compound  system  method  remark  result
gas-phase reaction Ti(N(CH3)2)4 + SiH3NHSiH3 → Ti(N(SiH3)2)(N(CH3)2)3 + HN(CH3)2  second reactant: a molecular model of an imide bridge; surface modeled: silicon nitride  ωB97X-D3(BJ)  -  entropy of the singlet transition state for step 2 of 2 relative to the separated reactants at 298 K and 1 bar -210.6 J/(mol K); ΔZPE‡ relative to separated reactants (singlet path, step 2 of 2) 8.6 kJ/mol
Ge  Mn at a substitutional site, at the measured lattice, charge -1, spin 2, about Cs symmetry, nucleus: Mn with 4 Ge at 2.46 to 2.50 Å, part of the defect and with the most spin  PBEsol on HSE06 geometries  not checked against measurements  nuclear quadrupole coupling constant of ⁵⁵Mn 37.7 MHz
Si3H8* → SiH3SiHSiH3* + H* step on Si-terminated t-MoSi2(112) at a C6H6 precoverage of 1.8 nm⁻²  simulation cell of 1.65 nm² in the surface plane  RPBE//rev-vdW-DF2  an adsorbed state may be short-lived  reverse activation barrier from the separately adsorbed products 1.51 eV
the aqueous cleavage of the B-O bond of B(OH)F-OSi(OH)3 (a cluster model of borosilicate glass) by HF with HCl  3 further explicit waters, etchant at 1 mol/L, its parts already together, associative path  ωB97M-V/SMD//B3LYP-D4  this method missed its lab check; in ωB97M-V/SMD it lies below a neighboring minimum, so is no barrier from that side  free energy of the hydrogen-transfer transition state TS2 with respect to the isolated reactants at 25 °C -3.5 kJ/mol